Computed values

## Si₂Cl₆ adsorbed on Br-precovered (5.9 nm⁻²) Si-terminated Mo₃Si(110), in-plane cell area 1.35 nm²
rev-vdW-DF2 results
Cl-Si bond length within the adsorbate: 2.05 Å
Si-Si bond length within the adsorbate: 2.37 Å